First-principles data

Within hybrid DFT (HSE06), monoclinic AgZnPO₄ [P2₁/c, no. 14] is found to have a calculated band gap of 3.59 eV.
monoclinic Na₃NbO₄ [C2, no. 5] was studied in r²SCAN+rVV10, where its calculated band gap equals 4.64 eV.
Within r²SCAN+rVV10, orthorhombic RbAuS [Cmcm, no. 63] is found to have a calculated band gap of 2.27 eV.
Within hybrid DFT (HSE06), monoclinic YTi₂O₅F [P2₁/m, no. 11] is found to have a calculated band gap of 4.87 eV.